Formula	Symmetry	Method	Result
Sr4YbF10	I4/mmm, No. 139	r2SCAN	interband imaginary permittivity ε″ at 3 eV 0.00; interband imaginary permittivity ε″ at 5 eV 0.10
La3Pd7B2	R-3m, No. 166	r2SCAN	interband imaginary permittivity ε″ at 0.5 eV 52; interband imaginary permittivity ε″ at 0.75 eV 38; interband imaginary permittivity ε″ at 1 eV 33; interband imaginary permittivity ε″ at 1.25 eV 29; interband imaginary permittivity ε″ at 1.5 eV 25; interband imaginary permittivity ε″ at 2 eV 18
Zr2BeAs	P21/m, No. 11	r2SCAN	interband imaginary permittivity ε″ at 0.5 eV 28; interband imaginary permittivity ε″ at 0.75 eV 20; interband imaginary permittivity ε″ at 1 eV 18; interband imaginary permittivity ε″ at 1.25 eV 18; interband imaginary permittivity ε″ at 1.5 eV 20; interband imaginary permittivity ε″ at 2 eV 16
InIr2Te3	P-3m1, No. 164	r2SCAN+rVV10	interband imaginary permittivity ε″ at 3 eV 14; interband imaginary permittivity ε″ at 5 eV 8.3
RhPdCu3	Cm, No. 8	r2SCAN	interband imaginary permittivity ε″ at 3 eV 11; interband imaginary permittivity ε″ at 5 eV 5.2
Y2IrPtSi4	Amm2, No. 38	r2SCAN	interband imaginary permittivity ε″ at 3 eV 11; interband imaginary permittivity ε″ at 5 eV 8.0
Mg3Al13	Amm2, No. 38	r2SCAN	interband imaginary permittivity ε″ at 0.5 eV 143; interband imaginary permittivity ε″ at 0.75 eV 83; interband imaginary permittivity ε″ at 1 eV 49; interband imaginary permittivity ε″ at 1.25 eV 31; interband imaginary permittivity ε″ at 1.5 eV 29; interband imaginary permittivity ε″ at 2 eV 31
La3Te2S	P-3m1, No. 164	r2SCAN+rVV10	interband imaginary permittivity ε″ at 0.5 eV 55; interband imaginary permittivity ε″ at 0.75 eV 20; interband imaginary permittivity ε″ at 1 eV 7.5; interband imaginary permittivity ε″ at 1.25 eV 4.6; interband imaginary permittivity ε″ at 1.5 eV 3.7; interband imaginary permittivity ε″ at 2 eV 3.2
Ca2ZrRh3	Cmmm, No. 65	r2SCAN	interband imaginary permittivity ε″ at 3 eV 9.0; interband imaginary permittivity ε″ at 5 eV 9.2
NaAg2PtBr8	P2/m, No. 10	r2SCAN+rVV10	interband imaginary permittivity ε″ at 3 eV 2.7; interband imaginary permittivity ε″ at 5 eV 2.9
PtInBi	F-43m, No. 216	r2SCAN	interband imaginary permittivity ε″ at 3 eV 12; interband imaginary permittivity ε″ at 5 eV 10
InSn4Bi	C2/m	r2SCAN	interband imaginary permittivity ε″ at 0.5 eV 214; interband imaginary permittivity ε″ at 0.75 eV 131; interband imaginary permittivity ε″ at 1 eV 81; interband imaginary permittivity ε″ at 1.25 eV 55; interband imaginary permittivity ε″ at 1.5 eV 40; interband imaginary permittivity ε″ at 2 eV 23
ScW2Tc3	P4/mmm	r2SCAN	interband imaginary permittivity ε″ at 0.5 eV 67; interband imaginary permittivity ε″ at 0.75 eV 50; interband imaginary permittivity ε″ at 1 eV 31; interband imaginary permittivity ε″ at 1.25 eV 20; interband imaginary permittivity ε″ at 1.5 eV 23; interband imaginary permittivity ε″ at 2 eV 50
Hf6Sn2As	P-62m, No. 189	r2SCAN	interband imaginary permittivity ε″ at 3 eV 11; interband imaginary permittivity ε″ at 5 eV 8.8
YAu3Ga3	P21/m	r2SCAN	interband imaginary permittivity ε″ at 3 eV 15; interband imaginary permittivity ε″ at 5 eV 6.2
Tm4B3C4	P-1, No. 2	r2SCAN	interband imaginary permittivity ε″ at 3 eV 8.0; interband imaginary permittivity ε″ at 5 eV 6.1
Rh3Ir2Cu	P4/mmm, No. 123	r2SCAN	interband imaginary permittivity ε″ at 3 eV 16; interband imaginary permittivity ε″ at 5 eV 4.6
ThNi2H2	P6/mmm, No. 191	r2SCAN	interband imaginary permittivity ε″ at 3 eV 7.9; interband imaginary permittivity ε″ at 5 eV 8.2
NbCoAl	P-62m	r2SCAN	interband imaginary permittivity ε″ at 3 eV 26; interband imaginary permittivity ε″ at 5 eV 8.5
rock salt zirconium nitride	Fm-3m, No. 225	r2SCAN	interband imaginary permittivity ε″ at 0.5 eV 1.3; interband imaginary permittivity ε″ at 0.75 eV 0.62; interband imaginary permittivity ε″ at 1 eV 0.41; interband imaginary permittivity ε″ at 1.25 eV 0.30; interband imaginary permittivity ε″ at 1.5 eV 0.23; interband imaginary permittivity ε″ at 2 eV 0.31
La3Mg2Zn	Cmmm, No. 65	r2SCAN	interband imaginary permittivity ε″ at 3 eV 8.9; interband imaginary permittivity ε″ at 5 eV 5.1
SrNi6Al12	R-3m, No. 166	r2SCAN	interband imaginary permittivity ε″ at 3 eV 18; interband imaginary permittivity ε″ at 5 eV 7.3
MgAg6Ge	P4/mmm, No. 123	r2SCAN	interband imaginary permittivity ε″ at 3 eV 7.9; interband imaginary permittivity ε″ at 5 eV 3.9
Rh5Pd	Cmmm, No. 65	r2SCAN	interband imaginary permittivity ε″ at 3 eV 16; interband imaginary permittivity ε″ at 5 eV 3.9
Pd2AgAu	P4/mmm, No. 123	r2SCAN	interband imaginary permittivity ε″ at 3 eV 11; interband imaginary permittivity ε″ at 5 eV 4.9
HfIr2Si2	I4/mmm, No. 139	r2SCAN	interband imaginary permittivity ε″ at 0.5 eV 19; interband imaginary permittivity ε″ at 0.75 eV 21; interband imaginary permittivity ε″ at 1 eV 23; interband imaginary permittivity ε″ at 1.25 eV 24; interband imaginary permittivity ε″ at 1.5 eV 23; interband imaginary permittivity ε″ at 2 eV 15
Cs2NaAu2	C2/c, No. 15	r2SCAN	interband imaginary permittivity ε″ at 3 eV 4.1; interband imaginary permittivity ε″ at 5 eV 3.6
BaAg2ScSe4	I222, No. 23	r2SCAN+rVV10	interband imaginary permittivity ε″ at 3 eV 4.5; interband imaginary permittivity ε″ at 5 eV 5.2
Mn2Fe3	P4/mmm	r2SCAN	interband imaginary permittivity ε″ at 0.5 eV 111; interband imaginary permittivity ε″ at 0.75 eV 75; interband imaginary permittivity ε″ at 1 eV 46; interband imaginary permittivity ε″ at 1.25 eV 40; interband imaginary permittivity ε″ at 1.5 eV 33; interband imaginary permittivity ε″ at 2 eV 28
Ti4Nb4Mo	I4/mmm, No. 139	r2SCAN	interband imaginary permittivity ε″ at 0.5 eV 199; interband imaginary permittivity ε″ at 0.75 eV 90; interband imaginary permittivity ε″ at 1 eV 47; interband imaginary permittivity ε″ at 1.25 eV 35; interband imaginary permittivity ε″ at 1.5 eV 29; interband imaginary permittivity ε″ at 2 eV 19
RhPt2Cu	I4/mmm, No. 139	r2SCAN	interband imaginary permittivity ε″ at 0.5 eV 114; interband imaginary permittivity ε″ at 0.75 eV 79; interband imaginary permittivity ε″ at 1 eV 59; interband imaginary permittivity ε″ at 1.25 eV 60; interband imaginary permittivity ε″ at 1.5 eV 64; interband imaginary permittivity ε″ at 2 eV 32
TiTa2Ir	Ama2, No. 40	r2SCAN	interband imaginary permittivity ε″ at 0.5 eV 83; interband imaginary permittivity ε″ at 0.75 eV 51; interband imaginary permittivity ε″ at 1 eV 43; interband imaginary permittivity ε″ at 1.25 eV 36; interband imaginary permittivity ε″ at 1.5 eV 40; interband imaginary permittivity ε″ at 2 eV 38